Calculations on the AlInS₃ (11-20) surface in R3c, rhombohedral (6.3 Å slab) with PBE (remark: doubtful: it includes the strain energy of another functional's geometry) yield an E_surf of 0.41 J m-2.
With PBEsol, we obtain for Hg₆ZnMgSeSTe₆ in R3m, rhombohedral a mixing enthalpy with respect to R3m Zn₂Hg₆SeSTe₆ and R3m Mg₂Hg₆SeSTe₆ of 5.666 meV atom⁻¹.
Calculations on an ultrathin sheet of TiCdBr₆ with PBEsol yield a VBM depth below vacuum of 6.99 eV.
Calculations on a neutral missing oxygen atom (v_O) in rutile-type ZrO₂ in P4₂/mnm, tetragonal (supercell of 24 atoms) with PBEsol yield a mean radial shift ⟨Δr⟩ of the defect's first neighbours (negative if inward) of 0.009 Å and a largest displacement of a host atom of 0.053 Å.
With r2SCAN, we obtain for the (11-20) surface of GaAlN2 in P3m1 (9.5 Å film) a VBM depth below vacuum of 5.98 eV.
Calculations on lithium-site gallium (Ga_Li) in CoLiAs in P4/nmm, tetragonal (x_Ga = 12.5%) with PBEsol yield a cell length a of 3.733 Å, a cell parameter along the c axis of 5.950 Å, an average distance from the dopant site to its 9 nearest neighbors of 2.655 Å and an atomic volume change ΔΩ/Ω0 of 0.296 %.
Calculations on ZnHgCdTe₃ in Imm2, orthorhombic with Stillinger-Weber (force field) yield a lowest optical-branch frequency at the BZ center (negative for an imaginary mode) of 48.45 cm-1.
With r²SCAN0, we obtain for a neutral O vacancy (next to 6 Mg) in Mg5ZnO6 in C2/m (36-atom cell) a computed width of the largest electronic gap close to EF of 3.777 eV and a computed HOMO-LUMO gap of 3.777 eV.
Calculations on silver-site cadmium (Cd_Ag) (13-fold site) in SnNiAg₂ in P4/nmm, tetragonal (x_Cd = 12.5%) with PBEsol yield a D(E) averaged from about 0.4 eV below to about 0.4 eV above EF of 0.439 states/eV per atom.
Calculations on the (101) surface of SnSi2 in I41/amd (8.0 Å film, hydrogen-capped) with r2SCAN yield a conduction band minimum below the vacuum level of 3.61 eV.
Calculations on Y₃LaO₆ in P3m1, trigonal with r2SCAN yield a cell length a of 3.730 Å and a cell parameter along the c axis of 11.83 Å.
Calculations on the Ti₃Hf (100) surface in Imm2, orthorhombic (9.0 Å slab) with PBE yield a D(E) averaged from about 0.2 eV below to about 0.2 eV above EF of 1.074 states/eV per atom.
With r2SCAN, we obtain for the (010) surface of TlTaS3 in Pnma (5.2 Å film) a conduction band minimum below the vacuum level of 4.93 eV.
Calculations on SnMg₂GeO₆ in R3, rhombohedral with MACE-MPA-0 (machine-learned potential) yield a ΔEf of -2.22 eV/atom.
Calculations on arsenic-site sulfur (S_As) (site 1 of 4) in Al₅As₄Sb in Cm, monoclinic (1 in every 12 substituted) with r2SCAN (remark: doubtful) yield a net spin magnetic moment per cell of 0.046 μB and a largest single-site spin moment (m_max) of 0.001 μB.
With PET-OMAD-S (machine-learned potential), we obtain for NbTa₂C₃ in C2/m, monoclinic a ΔEf of -0.67 eV/atom.